rhombohedral InGa2Al2N5 [R3m]
functional: HSE06
mean electron mass: 0.24 electron masses

tetragonal Cs2GeCl5I [I4mm]
functional: r2SCAN+D3(BJ)
lowest optical phonon at the zone centre (negative if imaginary): 43.66 cm⁻¹
mean electronic relative permittivity: 3.184
long-wavelength refractive index (mean over directions): 1.784

rhombohedral Al5N2P3 [R3m]
functional: r²SCAN
calculated smallest direct gap: 0.370 eV

InB4N5 [I-4m2]
functional: SG4
volume: 7.3 Å³ per atom